According to r2SCAN+U+rVV10, MnAl2Cl8 in No. 15 has a maximum local spin magnetic moment μ_spin within a sphere of 4.50 μ_B.

According to r2SCAN meta-GGA, Nb6Mo3Fe in No. 11 has a maximum local spin magnetic moment μ_spin within a sphere of 2.22 μ_B.

According to r2SCAN+U, SrFeF5 in No. 15 has a maximum local spin magnetic moment μ_spin within a sphere of 4.04 μ_B, a mean spin splitting ⟨ΔE_s⟩ of the filled bands (topmost 1 eV) of 0.019 eV, an average spin splitting within 1 eV above the conduction band minimum of 0.004 eV and an E(best non-AM order) − E(best AM order) of 0.0 meV per magnetic atom.

According to r2SCAN meta-GGA, VCoAl in No. 63 has a maximum local spin magnetic moment μ_spin within a sphere of 0.62 μ_B.